Calculated properties

Hf1 O6 Sr2 Ti1 in Fm-3m by GGA-PBEsol (remark: doubtful: the cell and its end members may not have kept one structure) => formation energy referenced to the Pm-3m phases of SrTiO3 and SrHfO3 4.121 meV per atom